Relaxed structures from a DFT study of these cases:
- a Si vacancy with added 3 H near the interface of SiO2 on 4H-SiC(11-20)
- a Si vacancy near the interface of SiO2 on 4H-SiC(11-20)

They can include metastable forms and reference structures, such as a clean host or a free molecule. Learned potentials proposed many of the starting structures, and made any amorphous part.

A periodic cell (C80H7O57Si105, net moment 1 μB), relaxed in r2SCAN:
249
Lattice="10.6618 0 0 0 10.0772 0 0.455 0.5969 26.1351" pbc="T T T"
C 8.104 2.118 0.514
Si 2.805 0.161 0.614
C 2.826 2.083 0.579
C 6.419 9.524 0.609
Si 8.12 0.216 0.705
Si 4.572 5.194 0.712
C 4.552 7.083 0.655
C 10.05 7.226 0.734
Si 6.344 7.628 0.655
C 1.086 9.519 0.749
Si 1.022 2.639 0.763
Si 6.33 2.729 0.76
C 0.934 4.536 0.77
C 6.337 4.601 0.805
Si 9.921 5.357 0.773
Si 1.175 7.675 0.881
Si 9.021 2.735 2.127
Si 0.126 0.177 2.217
Si 5.448 0.155 2.155
C 5.462 2.043 2.249
Si 3.698 2.674 2.178
C 3.685 4.558 2.232
C 7.27 7.113 2.214
Si 3.719 7.718 2.245
Si 9.046 7.777 2.226
C 3.674 9.622 2.189
C 9.014 9.664 2.221
C 0.12 2.061 2.256
C 9.027 4.625 2.255
Si 1.912 5.168 2.28
Si 7.249 5.229 2.297
C 1.982 7.038 2.365
Si 2.801 0.173 3.742
C 2.794 2.065 3.734
C 8.133 2.093 3.711
C 6.357 9.621 3.718
Si 8.127 0.2 3.75
Si 1.012 2.686 3.788
Si 6.351 2.687 3.774
C 1.016 4.568 3.81
C 6.348 4.578 3.803
Si 4.577 5.205 3.774
Si 9.909 5.218 3.793
C 4.611 7.105 3.77
C 9.915 7.12 3.776
Si 1.036 7.725 3.817
Si 6.379 7.737 3.758
C 1.027 9.615 3.758
Si 0.133 0.174 5.303
Si 5.464 0.172 5.279
C 0.128 2.065 5.32
C 5.463 2.065 5.308
Si 3.684 2.689 5.287
Si 9.015 2.698 5.282
C 3.687 4.579 5.31
C 9.017 4.585 5.314
Si 1.913 5.209 5.332
Si 7.241 5.213 5.326
C 1.922 7.105 5.343
C 7.253 7.11 5.304
Si 3.699 7.73 5.304
Si 9.024 7.74 5.309
C 3.688 9.619 5.287
C 9.013 9.63 5.292
Si 2.798 0.174 6.833
Si 8.128 0.177 6.834
C 2.794 2.069 6.829
C 8.125 2.07 6.827
Si 6.347 2.691 6.848
Si 4.576 5.212 6.848
Si 9.908 5.214 6.841
C 4.584 7.107 6.839
C 9.914 7.111 6.846
Si 6.359 7.733 6.839
C 1.02 9.623 6.847
C 6.351 9.621 6.827
Si 1.016 2.693 6.859
C 1.022 4.581 6.865
C 6.35 4.581 6.858
Si 1.028 7.734 6.865
C 5.456 2.069 8.388
C 10.788 2.074 8.404
Si 3.678 2.692 8.373
Si 9.01 2.693 8.375
C 3.685 4.582 8.385
C 9.018 4.582 8.361
Si 1.912 5.216 8.4
Si 7.243 5.213 8.387
C 1.918 7.112 8.399
C 7.25 7.109 8.377
Si 3.695 7.733 8.375
Si 9.025 7.733 8.382
C 3.684 9.621 8.375
C 9.015 9.62 8.374
Si 5.46 10.251 8.374
Si 10.791 10.256 8.389
C 2.787 2.069 9.907
C 8.11 2.053 9.907
Si 6.341 2.692 9.933
C 1.024 4.589 9.945
C 6.352 4.582 9.927
Si 4.583 5.213 9.918
Si 9.909 5.211 9.884
C 4.592 7.105 9.901
C 9.922 7.107 9.92
Si 1.031 7.74 9.934
Si 6.367 7.732 9.915
C 1.013 9.632 9.934
C 6.344 9.619 9.917
Si 8.12 10.247 9.909
Si 2.793 10.252 9.918
Si 1.012 2.7 9.954
C 8.965 4.522 11.331
Si 3.67 2.694 11.439
Si 8.988 2.663 11.445
C 7.284 7.112 11.449
Si 3.71 7.724 11.433
C 5.447 2.076 11.483
C 10.772 2.094 11.517
C 3.707 4.576 11.46
Si 1.931 5.237 11.473
Si 7.239 5.215 11.463
C 1.93 7.125 11.467
Si 9.053 7.754 11.457
C 3.682 9.614 11.457
C 9.007 9.638 11.451
Si 5.447 10.26 11.458
Si 10.787 10.271 11.48
H 9.585 4.837 12.161
C 2.746 2.048 12.924
C 4.651 7.05 12.91
C 8.085 2.051 13.005
Si 6.333 2.699 13.044
C 6.38 4.584 13.035
Si 4.599 5.172 13.017
H 10.082 6.171 12.989
C 9.979 7.249 13.024
Si 6.389 7.747 12.963
Si 1.102 7.79 13.027
C 6.307 9.638 12.994
C 1.016 9.656 13.021
Si 8.085 10.233 12.993
Si 2.78 10.252 12.997
Si 1.011 2.726 13.08
C 1.31 4.57 13.085
H 9.402 4.895 13.687
Si 3.866 7.699 14.411
Si 3.573 2.614 14.451
Si 8.955 2.702 14.489
Si 7.257 5.31 14.541
C 7.264 7.17 14.516
C 3.728 9.54 14.491
C 8.985 9.578 14.485
Si 10.701 10.23 14.526
C 10.716 2.047 14.606
C 5.361 2.054 14.576
C 3.747 4.515 14.617
C 8.961 4.559 14.613
Si 2.019 5.351 14.641
C 2.085 7.229 14.552
Si 9.023 7.724 14.562
Si 5.456 10.236 14.591
H 8.495 9.979 15.38
H 2.875 2.103 15.646
O 0.956 5.065 15.835
O 4.76 7.285 15.752
O 3.061 9.508 15.815
O 6.207 9.482 15.847
O 5.5 2.708 15.888
O 6.409 5.048 15.912
O 9.704 6.92 15.87
O 0.559 9.475 15.879
O 8.464 2.286 16.02
O 0.35 2.437 16.009
Si 4.985 4.289 16.022
Si 10.011 5.306 15.954
Si 6.298 7.834 15.988
Si 1.792 8.427 15.977
Si 9.702 2.79 16.977
O 9.625 4.41 17.269
O 6.942 7.502 17.445
O 1.669 7.62 17.361
O 4.326 4.601 17.451
O 9.722 2.041 18.374
Si 7.165 8.136 18.933
Si 4.547 4.255 19.006
Si 1.739 7.787 18.963
O 8.613 8.878 18.987
O 3.325 8 19.233
O 5.856 9.075 19.157
O 4.039 2.767 19.287
O 6.117 4.325 19.361
O 0.642 8.917 19.372
O 3.662 10.399 19.642
O 1.397 6.463 19.841
Si 9.321 2.099 19.934
O 3.727 5.269 19.931
Si 4.406 9.012 19.867
Si 9.842 9.202 20.017
O 7.766 2.445 20.142
O 1.715 2.026 20.247
O 7.188 7.092 20.161
Si 3.299 1.733 20.251
O 9.689 0.65 20.502
Si 6.88 3.691 20.643
O 10.157 3.199 20.765
Si 2.451 5.697 20.816
Si 0.986 2.982 21.326
O 7.747 4.861 21.324
O 1.715 4.415 21.447
O 9.728 8.375 21.392
O 4.613 8.639 21.424
Si 7.174 6.341 21.595
O 5.814 3.238 21.748
O 3.719 1.779 21.808
O 3.015 6.618 22.03
O 5.654 6.336 22.168
Si 4.416 7.357 22.391
Si 5.006 2.204 22.667
O 8.105 6.989 22.747
O 1.019 2.281 22.797
Si 8.989 8.339 22.821
O 5.905 0.917 22.981
O 7.996 9.571 23.127
Si 7.198 0.657 23.917
O 8.081 2.023 23.921
O 4.423 7.885 23.914
O 4.544 2.902 24.037
O 10.046 3.769 24.044
O 10.136 8.27 23.968
Si 0.862 3.125 24.165
O 2.227 4.014 24.34
O 7.594 4.56 24.427
Si 8.646 3.302 24.738
Si 3.643 3.666 25.119
Si 3.967 8.352 25.378
Si 10.305 8.98 25.402
O 6.478 10.471 25.375
O 4.319 5.098 25.526
Si 7.769 5.796 25.494
O 7.45 7.421 25.46
O 0.972 9.955 25.521
O 3.875 9.991 25.476
O 9.152 10.115 25.519
O 0.759 2.449 25.638
H 6.015 2.884 25.733
O 9.38 5.655 25.669
O 2.477 7.744 25.7
H 1.917 5.528 26.035

A periodic cell (C80H7O57Si105, charge +1), relaxed in r2SCAN:
249
Lattice="10.6618 0 0 0 10.0772 0 0.455 0.5969 26.1351" pbc="T T T"
C 8.106 2.118 0.513
Si 2.807 0.162 0.612
C 2.828 2.083 0.579
C 6.421 9.524 0.606
Si 8.122 0.217 0.702
Si 4.574 5.194 0.708
C 4.554 7.083 0.656
C 10.053 7.226 0.734
Si 6.345 7.629 0.652
C 1.089 9.519 0.749
Si 1.024 2.64 0.761
Si 6.333 2.729 0.756
C 0.936 4.536 0.769
C 6.339 4.601 0.803
Si 9.924 5.358 0.768
Si 1.177 7.675 0.879
Si 9.024 2.735 2.122
Si 0.128 0.178 2.214
Si 5.45 0.155 2.15
C 5.465 2.043 2.249
Si 3.701 2.674 2.174
C 3.687 4.558 2.232
C 7.272 7.113 2.214
Si 3.721 7.718 2.242
Si 9.048 7.777 2.222
C 3.677 9.622 2.189
C 9.016 9.664 2.221
C 0.122 2.061 2.256
C 9.029 4.625 2.254
Si 1.914 5.168 2.275
Si 7.252 5.229 2.293
C 1.985 7.038 2.366
Si 2.803 0.173 3.738
Si 8.129 0.201 3.745
C 2.797 2.065 3.734
C 8.136 2.093 3.711
C 6.359 9.621 3.718
Si 1.015 2.686 3.784
Si 6.354 2.688 3.77
C 1.019 4.567 3.81
C 6.351 4.577 3.803
Si 4.58 5.205 3.769
Si 9.913 5.218 3.787
C 4.614 7.104 3.771
C 9.917 7.12 3.777
Si 1.038 7.725 3.813
Si 6.381 7.737 3.753
C 1.03 9.615 3.759
Si 0.135 0.174 5.298
Si 5.466 0.172 5.273
C 0.131 2.064 5.321
C 5.466 2.065 5.309
Si 3.687 2.688 5.281
Si 9.019 2.699 5.277
C 3.689 4.578 5.31
C 9.02 4.585 5.314
Si 1.916 5.208 5.326
Si 7.244 5.213 5.32
C 1.925 7.104 5.344
C 7.255 7.11 5.305
Si 3.702 7.729 5.299
Si 9.025 7.74 5.304
C 3.691 9.618 5.288
C 9.016 9.63 5.293
Si 2.8 0.173 6.827
Si 8.129 0.178 6.826
C 2.798 2.067 6.83
C 8.128 2.071 6.829
Si 6.351 2.692 6.843
Si 4.58 5.211 6.842
Si 9.913 5.214 6.834
C 4.587 7.105 6.841
C 9.918 7.111 6.848
Si 6.361 7.733 6.833
C 1.022 9.622 6.848
C 6.353 9.621 6.828
Si 1.021 2.692 6.852
C 1.024 4.58 6.865
C 6.354 4.58 6.858
Si 1.031 7.734 6.86
C 5.46 2.068 8.39
C 10.792 2.072 8.406
Si 3.682 2.69 8.366
Si 9.016 2.695 8.368
C 3.687 4.579 8.386
C 9.023 4.583 8.361
Si 1.916 5.213 8.394
Si 7.248 5.213 8.381
C 1.922 7.109 8.401
C 7.253 7.109 8.379
Si 3.698 7.73 8.37
Si 9.026 7.736 8.373
C 3.685 9.618 8.377
C 9.016 9.623 8.375
Si 5.46 10.251 8.367
Si 10.793 10.256 8.383
C 2.791 2.064 9.907
C 8.118 2.065 9.915
Si 1.018 2.699 9.946
Si 6.342 2.693 9.929
C 1.03 4.587 9.949
C 6.351 4.581 9.924
Si 4.586 5.205 9.912
Si 9.915 5.212 9.877
C 4.596 7.099 9.903
C 9.929 7.109 9.92
Si 1.039 7.738 9.928
Si 6.368 7.734 9.906
C 1.015 9.629 9.937
C 6.343 9.621 9.917
Si 2.796 10.249 9.913
Si 8.113 10.254 9.896
C 8.963 4.553 11.333
Si 3.675 2.682 11.432
Si 3.723 7.718 11.431
Si 9.041 7.751 11.431
C 5.452 2.073 11.487
C 10.779 2.099 11.525
Si 8.998 2.685 11.451
C 3.717 4.563 11.462
Si 1.961 5.214 11.469
Si 7.23 5.216 11.454
C 1.945 7.109 11.463
C 7.282 7.114 11.453
C 3.684 9.607 11.46
C 9.005 9.655 11.455
Si 5.449 10.259 11.457
Si 10.784 10.273 11.469
H 9.537 4.965 12.155
C 2.744 2.029 12.932
C 4.659 7.045 12.916
C 8.09 2.065 13.006
Si 6.332 2.702 13.044
C 6.386 4.587 13.039
Si 4.606 5.162 13.018
C 9.975 7.424 13.034
Si 1.144 7.725 13.032
Si 6.393 7.752 12.967
C 0.981 9.639 13.027
C 6.309 9.64 12.998
Si 2.792 10.228 12.998
Si 8.078 10.248 12.99
Si 1.03 2.733 13.079
C 1.242 4.614 13.085
H 0.252 5.062 13.13
H 9.328 5.036 13.676
Si 3.88 7.691 14.421
Si 3.578 2.597 14.464
Si 8.967 2.736 14.473
C 7.262 7.179 14.53
C 3.727 9.533 14.498
C 8.975 9.607 14.492
Si 10.699 10.232 14.543
C 5.372 2.047 14.583
C 10.725 2.062 14.612
C 3.759 4.497 14.622
C 8.966 4.607 14.602
Si 2.055 5.325 14.645
Si 7.248 5.313 14.558
C 2.102 7.214 14.563
Si 9.015 7.723 14.601
Si 5.461 10.232 14.597
H 8.451 9.96 15.391
H 2.886 2.082 15.661
O 0.969 5.057 15.823
O 4.763 7.281 15.763
O 3.061 9.504 15.816
O 5.513 2.699 15.886
O 6.402 5.048 15.922
O 9.728 6.935 15.88
O 0.561 9.461 15.877
O 6.205 9.483 15.856
O 8.467 2.333 15.999
O 0.351 2.432 16.009
Si 4.985 4.278 16.038
Si 10.03 5.316 15.959
Si 6.295 7.837 16.015
Si 1.798 8.417 15.994
Si 9.699 2.799 16.985
O 9.639 4.419 17.263
O 6.959 7.494 17.45
O 1.667 7.605 17.365
O 4.317 4.587 17.455
O 9.703 2.039 18.368
Si 7.174 8.127 18.949
Si 4.543 4.257 19.02
Si 1.742 7.784 18.975
O 8.621 8.87 18.985
O 3.326 8.012 19.22
O 5.862 9.059 19.151
O 4.005 2.783 19.302
O 6.117 4.309 19.353
O 0.643 8.915 19.364
O 3.691 10.407 19.633
Si 9.317 2.095 19.94
O 3.743 5.299 19.927
O 1.402 6.462 19.851
Si 4.413 9.011 19.869
Si 9.846 9.197 20.022
O 7.763 2.437 20.144
O 7.197 7.08 20.168
Si 3.292 1.724 20.262
O 1.704 1.988 20.253
O 9.691 0.646 20.497
Si 6.874 3.681 20.646
O 10.162 3.198 20.754
Si 2.46 5.692 20.823
Si 0.988 2.967 21.324
O 7.742 4.848 21.327
O 1.738 4.391 21.427
O 9.732 8.369 21.393
O 4.613 8.629 21.422
Si 7.178 6.33 21.606
O 5.798 3.231 21.738
O 3.71 1.765 21.818
O 3.017 6.609 22.04
O 5.658 6.332 22.174
Si 4.418 7.352 22.396
Si 5.002 2.196 22.669
O 1.013 2.277 22.798
O 8.114 6.98 22.752
Si 8.993 8.333 22.825
O 5.908 0.913 22.977
O 7.999 9.565 23.126
Si 7.2 0.653 23.913
O 8.084 2.02 23.919
O 4.428 7.886 23.915
O 4.548 2.898 24.038
O 10.047 3.771 24.044
O 10.142 8.268 23.968
Si 0.861 3.123 24.165
O 2.228 4.011 24.338
O 7.594 4.558 24.426
Si 8.647 3.3 24.733
Si 3.645 3.666 25.116
Si 3.969 8.353 25.377
Si 10.309 8.98 25.4
O 6.48 10.47 25.373
O 4.319 5.097 25.525
Si 7.771 5.796 25.49
O 7.451 7.421 25.458
O 0.975 9.955 25.522
O 3.878 9.992 25.477
O 9.155 10.114 25.519
O 0.759 2.449 25.639
H 6.016 2.88 25.732
O 9.381 5.655 25.668
O 2.48 7.744 25.701
H 1.919 5.528 26.033

A periodic cell (C80H7O57Si105, charge -1), relaxed in r2SCAN:
249
Lattice="10.6618 0 0 0 10.0772 0 0.455 0.5969 26.1351" pbc="T T T"
C 8.104 2.116 0.515
Si 2.806 0.157 0.618
C 2.826 2.08 0.58
C 6.42 9.522 0.611
Si 8.121 0.214 0.71
Si 4.573 5.191 0.716
C 4.553 7.08 0.656
C 10.051 7.224 0.734
Si 6.345 7.626 0.659
Si 1.022 2.636 0.766
Si 6.331 2.727 0.764
C 0.934 4.533 0.771
C 6.338 4.599 0.807
Si 9.921 5.355 0.778
C 1.087 9.516 0.75
Si 1.176 7.672 0.885
Si 9.021 2.732 2.133
Si 0.128 0.174 2.222
Si 5.449 0.152 2.16
Si 3.698 2.671 2.183
C 3.686 4.555 2.233
C 7.271 7.111 2.215
Si 3.72 7.715 2.249
Si 9.048 7.774 2.231
C 3.675 9.619 2.19
C 9.015 9.661 2.222
C 5.463 2.041 2.25
C 0.121 2.058 2.256
C 9.028 4.623 2.257
Si 1.912 5.165 2.285
Si 7.25 5.226 2.303
C 1.983 7.036 2.366
Si 2.802 0.17 3.748
C 2.795 2.062 3.734
C 8.134 2.091 3.711
C 6.358 9.619 3.719
Si 8.129 0.198 3.757
Si 1.013 2.683 3.794
Si 6.352 2.685 3.78
C 1.018 4.565 3.811
C 6.35 4.575 3.804
Si 4.578 5.202 3.78
Si 9.911 5.216 3.799
C 4.612 7.102 3.77
C 9.916 7.118 3.776
Si 1.037 7.722 3.823
Si 6.381 7.735 3.764
C 1.028 9.612 3.759
Si 0.134 0.171 5.311
Si 5.466 0.169 5.286
C 0.129 2.062 5.32
C 5.464 2.063 5.308
Si 3.685 2.686 5.293
Si 9.017 2.696 5.29
C 3.688 4.576 5.31
C 9.019 4.583 5.315
Si 1.913 5.206 5.339
Si 7.242 5.211 5.333
C 1.923 7.102 5.343
C 7.254 7.108 5.304
Si 3.701 7.727 5.311
Si 9.026 7.737 5.318
C 3.69 9.616 5.287
C 9.014 9.628 5.293
Si 2.799 0.17 6.84
Si 8.13 0.174 6.843
C 2.795 2.065 6.829
C 8.127 2.068 6.827
C 4.586 7.104 6.839
C 9.915 7.11 6.848
Si 6.362 7.73 6.848
C 1.021 9.619 6.847
C 6.353 9.618 6.827
Si 1.017 2.69 6.866
Si 6.349 2.689 6.855
C 1.022 4.578 6.865
C 6.352 4.579 6.857
Si 4.577 5.209 6.855
Si 9.909 5.213 6.851
Si 1.029 7.73 6.874
C 5.458 2.066 8.387
C 10.79 2.07 8.404
Si 3.68 2.689 8.379
Si 9.013 2.694 8.383
C 3.684 4.578 8.383
C 9.022 4.581 8.363
Si 1.911 5.212 8.41
Si 7.248 5.212 8.395
C 1.919 7.108 8.398
C 7.252 7.107 8.378
Si 3.695 7.728 8.383
Si 9.029 7.731 8.4
C 3.685 9.617 8.374
C 9.016 9.62 8.374
Si 5.462 10.248 8.382
Si 10.792 10.251 8.4
C 2.791 2.063 9.905
C 8.116 2.059 9.907
Si 6.347 2.692 9.937
C 1.028 4.583 9.949
C 6.347 4.58 9.919
Si 4.585 5.21 9.922
Si 9.91 5.216 9.902
C 4.593 7.103 9.9
C 9.921 7.106 9.923
Si 1.028 7.73 9.947
Si 6.372 7.73 9.926
C 1.014 9.626 9.935
C 6.346 9.619 9.915
Si 2.791 10.246 9.926
Si 8.125 10.247 9.922
Si 1.014 2.697 9.962
C 8.955 4.531 11.334
Si 3.679 2.689 11.44
C 7.282 7.109 11.446
Si 3.7 7.718 11.438
C 9.003 9.634 11.445
C 5.454 2.072 11.481
C 10.779 2.091 11.518
Si 8.998 2.678 11.456
C 3.716 4.569 11.453
Si 1.952 5.224 11.484
Si 7.235 5.218 11.459
C 1.931 7.112 11.466
Si 9.083 7.717 11.523
C 3.684 9.609 11.456
Si 5.449 10.255 11.462
Si 10.781 10.261 11.492
H 9.495 4.984 12.161
C 2.755 2.041 12.919
C 4.651 7.045 12.906
C 8.091 2.053 13.001
Si 6.342 2.699 13.044
C 6.381 4.582 13.036
Si 4.605 5.168 13.013
C 9.955 7.198 13.02
Si 1.019 7.738 13.022
Si 6.393 7.741 12.962
C 1.019 9.639 13.02
C 6.31 9.635 12.992
Si 2.772 10.242 12.996
Si 8.095 10.229 12.995
Si 1.034 2.732 13.077
C 1.237 4.596 13.08
H 0.265 5.088 13.107
H 9.342 5.092 13.715
Si 3.581 2.604 14.443
Si 3.857 7.693 14.404
Si 8.974 2.733 14.462
Si 7.258 5.317 14.547
C 2.083 7.217 14.542
C 7.264 7.173 14.513
Si 9.05 7.707 14.501
C 3.73 9.535 14.487
C 8.976 9.581 14.498
Si 10.693 10.223 14.516
C 5.368 2.048 14.574
C 10.727 2.047 14.595
C 3.752 4.505 14.614
C 8.958 4.585 14.601
Si 2.032 5.338 14.624
Si 5.457 10.23 14.585
H 8.49 9.996 15.388
H 2.887 2.09 15.64
O 4.757 7.284 15.748
O 0.958 5.062 15.816
O 3.061 9.496 15.812
O 5.508 2.705 15.887
O 6.401 5.055 15.918
Si 10.014 5.332 15.935
O 9.701 6.939 15.873
O 0.564 9.478 15.876
O 6.2 9.483 15.852
O 8.473 2.325 15.999
O 0.36 2.434 16.005
Si 4.985 4.285 16.008
Si 6.3 7.833 15.97
Si 1.785 8.417 15.952
Si 9.712 2.813 16.954
O 9.647 4.428 17.262
O 4.323 4.587 17.447
O 6.926 7.505 17.445
O 1.672 7.624 17.355
O 9.711 2.06 18.358
Si 1.739 7.786 18.948
Si 7.159 8.142 18.919
Si 4.549 4.247 18.994
O 8.608 8.884 18.988
O 3.327 7.988 19.24
O 5.855 9.087 19.166
O 4.07 2.749 19.289
O 6.115 4.337 19.368
O 0.646 8.916 19.373
O 3.637 10.388 19.654
O 1.394 6.466 19.836
Si 9.32 2.109 19.914
O 3.715 5.243 19.93
Si 4.402 9.01 19.865
Si 9.844 9.21 20.006
O 7.765 2.449 20.146
Si 3.303 1.734 20.249
O 1.724 2.051 20.242
O 7.184 7.102 20.156
O 9.697 0.661 20.485
Si 6.881 3.697 20.642
O 10.154 3.204 20.758
Si 2.447 5.699 20.809
Si 0.981 2.994 21.322
O 7.749 4.868 21.323
O 9.731 8.393 21.39
O 4.612 8.643 21.427
O 1.699 4.431 21.459
Si 7.175 6.349 21.586
O 3.722 1.783 21.808
O 5.821 3.244 21.755
O 3.019 6.617 22.023
O 5.657 6.34 22.168
Si 4.416 7.359 22.388
Si 5.009 2.208 22.666
O 8.107 6.997 22.739
O 1.017 2.285 22.791
Si 8.991 8.346 22.816
O 5.906 0.921 22.983
O 7.997 9.576 23.128
Si 7.198 0.66 23.919
O 8.083 2.025 23.923
O 4.418 7.882 23.914
O 4.544 2.901 24.038
O 10.048 3.77 24.046
O 10.135 8.274 23.967
Si 0.864 3.125 24.164
O 2.23 4.013 24.339
O 7.597 4.561 24.428
Si 8.648 3.302 24.744
Si 3.644 3.664 25.123
Si 3.967 8.348 25.38
Si 10.305 8.978 25.404
O 6.479 10.471 25.376
O 4.32 5.096 25.527
Si 7.77 5.795 25.499
O 7.45 7.419 25.46
O 0.971 9.954 25.521
O 3.875 9.988 25.476
O 9.152 10.114 25.521
O 0.762 2.447 25.635
H 6.019 2.885 25.734
O 9.381 5.655 25.671
O 2.476 7.743 25.7
H 1.917 5.526 26.036

A periodic cell (C80H7O57Si105, charge -1), relaxed in r2SCAN:
249
Lattice="10.6618 0 0 0 10.0772 0 0.455 0.5969 26.1351" pbc="T T T"
C 8.105 2.117 0.514
Si 2.806 0.158 0.617
C 2.826 2.081 0.579
C 6.42 9.522 0.611
Si 8.121 0.214 0.709
Si 4.573 5.191 0.715
C 4.553 7.081 0.655
C 10.051 7.225 0.734
Si 6.345 7.627 0.659
C 1.087 9.517 0.75
Si 1.022 2.637 0.766
Si 6.331 2.727 0.763
C 0.935 4.534 0.77
C 6.339 4.6 0.806
Si 9.922 5.355 0.777
Si 1.176 7.673 0.884
Si 9.022 2.733 2.132
Si 0.128 0.175 2.221
Si 5.449 0.153 2.159
C 5.463 2.042 2.249
Si 3.698 2.672 2.183
C 3.686 4.556 2.232
C 7.271 7.111 2.214
Si 3.72 7.716 2.248
Si 9.048 7.774 2.23
C 3.676 9.62 2.189
C 9.016 9.662 2.221
C 0.121 2.059 2.255
C 9.028 4.624 2.256
Si 1.913 5.166 2.284
Si 7.25 5.227 2.302
C 1.984 7.036 2.365
Si 2.802 0.171 3.747
C 2.794 2.063 3.733
C 8.134 2.091 3.71
C 6.358 9.619 3.718
Si 8.129 0.198 3.755
Si 1.013 2.684 3.793
Si 6.351 2.685 3.779
C 1.018 4.566 3.81
C 6.35 4.576 3.803
Si 4.578 5.202 3.779
Si 9.911 5.216 3.798
C 4.613 7.103 3.769
C 9.916 7.118 3.775
Si 1.038 7.723 3.822
Si 6.381 7.735 3.763
C 1.028 9.613 3.758
Si 0.135 0.172 5.31
Si 5.465 0.17 5.285
C 0.129 2.063 5.319
C 5.464 2.063 5.307
Si 3.684 2.687 5.292
Si 9.017 2.696 5.288
C 3.688 4.577 5.309
C 9.019 4.583 5.314
Si 1.914 5.206 5.339
Si 7.243 5.211 5.332
C 1.923 7.103 5.343
C 7.254 7.108 5.303
Si 3.701 7.727 5.31
Si 9.026 7.737 5.315
C 3.689 9.617 5.286
C 9.015 9.628 5.292
Si 2.799 0.172 6.839
Si 8.129 0.175 6.84
C 2.795 2.066 6.827
C 8.126 2.068 6.825
Si 9.911 5.212 6.849
C 4.585 7.105 6.838
C 9.916 7.109 6.846
Si 6.36 7.73 6.846
C 1.021 9.62 6.846
C 6.352 9.619 6.826
Si 1.017 2.691 6.866
Si 6.348 2.69 6.854
C 1.024 4.58 6.866
C 6.352 4.579 6.856
Si 4.577 5.209 6.855
Si 1.031 7.73 6.873
C 5.456 2.067 8.386
C 10.789 2.071 8.401
Si 3.678 2.692 8.38
Si 9.013 2.693 8.381
C 3.687 4.579 8.382
C 9.021 4.581 8.36
Si 1.912 5.211 8.417
Si 7.247 5.211 8.394
C 1.919 7.109 8.399
C 7.251 7.107 8.376
Si 3.694 7.729 8.382
Si 9.028 7.73 8.391
C 3.684 9.618 8.373
C 9.016 9.618 8.373
Si 5.46 10.249 8.38
Si 10.793 10.254 8.397
C 2.788 2.066 9.904
C 8.111 2.053 9.904
Si 6.343 2.694 9.938
C 1.027 4.587 9.948
C 6.355 4.583 9.921
Si 4.583 5.206 9.927
Si 9.915 5.206 9.898
C 4.592 7.102 9.898
C 9.921 7.105 9.921
Si 1.034 7.732 9.947
Si 6.364 7.73 9.92
C 1.013 9.628 9.933
C 6.345 9.618 9.915
Si 8.12 10.248 9.914
Si 2.792 10.251 9.925
Si 1.011 2.704 9.962
C 8.962 4.525 11.335
Si 3.668 2.699 11.445
Si 8.996 2.669 11.447
C 3.708 4.577 11.445
C 7.279 7.112 11.446
Si 3.701 7.716 11.435
C 9.006 9.64 11.448
C 5.45 2.075 11.48
C 10.775 2.098 11.514
Si 1.906 5.207 11.54
Si 7.242 5.213 11.468
C 1.93 7.117 11.467
Si 9.05 7.755 11.464
C 3.683 9.609 11.454
Si 5.444 10.26 11.46
Si 10.79 10.281 11.486
H 9.62 4.814 12.152
C 2.742 2.04 12.917
C 4.649 7.044 12.907
C 8.088 2.054 13.003
Si 6.335 2.7 13.045
C 6.377 4.584 13.033
Si 4.588 5.161 13.012
H 10.117 6.182 12.989
C 9.962 7.258 13.02
Si 6.382 7.745 12.962
Si 1.091 7.783 13.021
C 6.306 9.637 12.992
C 1.016 9.654 13.017
Si 8.085 10.236 12.993
Si 2.776 10.258 12.995
Si 1.023 2.809 13.075
C 1.177 4.618 13.073
H 9.45 4.882 13.707
Si 3.567 2.618 14.435
Si 3.851 7.686 14.406
Si 8.966 2.71 14.484
Si 7.26 5.309 14.538
C 2.074 7.22 14.539
C 7.261 7.173 14.514
C 3.727 9.53 14.486
C 8.986 9.585 14.485
Si 10.705 10.242 14.518
C 5.359 2.052 14.574
C 10.727 2.055 14.595
C 3.739 4.515 14.613
C 8.955 4.563 14.615
Si 1.964 5.316 14.563
Si 9.022 7.729 14.555
Si 5.449 10.235 14.588
H 8.497 9.994 15.376
H 2.885 2.096 15.636
O 0.969 5.072 15.845
O 4.752 7.282 15.752
O 3.056 9.497 15.812
O 6.2 9.48 15.848
O 5.506 2.712 15.883
O 6.404 5.056 15.91
Si 10.025 5.307 15.941
O 9.702 6.923 15.866
O 0.557 9.475 15.873
O 8.47 2.286 16.018
O 0.357 2.437 16.013
Si 4.977 4.293 15.998
Si 6.289 7.831 15.975
Si 1.783 8.417 15.953
Si 9.709 2.8 16.965
O 9.633 4.417 17.27
O 4.332 4.596 17.446
O 6.929 7.506 17.444
O 1.665 7.629 17.356
O 9.719 2.05 18.37
Si 1.738 7.788 18.948
Si 7.16 8.141 18.921
Si 4.552 4.253 18.991
O 8.61 8.883 18.988
O 3.325 7.992 19.237
O 5.855 9.084 19.165
O 4.068 2.756 19.288
O 6.116 4.339 19.371
O 0.645 8.919 19.377
O 3.643 10.393 19.649
O 1.394 6.468 19.837
Si 9.32 2.105 19.924
O 3.718 5.249 19.929
Si 4.401 9.012 19.864
Si 9.843 9.208 20.01
O 7.765 2.449 20.149
Si 3.304 1.737 20.246
O 1.724 2.048 20.242
O 7.186 7.101 20.158
O 9.69 0.656 20.498
Si 6.881 3.697 20.645
O 10.154 3.2 20.767
Si 2.448 5.7 20.807
Si 0.984 2.992 21.323
O 7.749 4.868 21.326
O 9.729 8.384 21.39
O 4.61 8.644 21.425
O 1.702 4.43 21.456
Si 7.175 6.348 21.588
O 3.723 1.782 21.805
O 5.822 3.245 21.758
O 3.018 6.617 22.023
O 5.656 6.342 22.167
Si 4.415 7.36 22.387
Si 5.008 2.208 22.666
O 8.105 6.996 22.743
O 1.022 2.285 22.793
Si 8.99 8.344 22.817
O 5.906 0.92 22.983
O 7.997 9.575 23.128
Si 7.198 0.66 23.918
O 8.083 2.024 23.922
O 4.419 7.883 23.913
O 4.542 2.899 24.037
O 10.048 3.769 24.045
O 10.135 8.273 23.967
Si 0.865 3.126 24.164
O 2.229 4.016 24.34
O 7.598 4.56 24.428
Si 8.649 3.301 24.742
Si 3.644 3.665 25.122
Si 3.967 8.349 25.379
Si 10.305 8.978 25.404
O 6.48 10.471 25.376
O 4.321 5.096 25.526
Si 7.77 5.795 25.498
O 7.45 7.42 25.46
O 0.971 9.955 25.521
O 3.875 9.989 25.476
O 9.152 10.114 25.52
O 0.763 2.448 25.635
H 6.019 2.886 25.733
O 9.381 5.655 25.67
O 2.476 7.744 25.699
H 1.917 5.527 26.036
